According to r²SCANh, Al2GaIn3As6 (Cm) has a computed band gap Eg of 1.3 eV.

At the HSE06+D3 level, C5H3I2N (Fmm2) (+0.75% [100] uniaxial strain) shows a computed band gap Eg of 4.2 eV.

At the DFT-HSE06 level, CuNiO2 (Pmmm) (+1% uniaxial strain along [010], other dimensions held) shows a computed band gap Eg of 0.0 eV. In the lab, CuNiO2 (phase not stated) shows a band gap of 2.4 eV (sol-gel film, grain size 115 nm).

At the r²SCAN+rVV10 level, CSe2 (Cmce) (P = 6 GPa) shows a computed band gap Eg of 0.9 eV.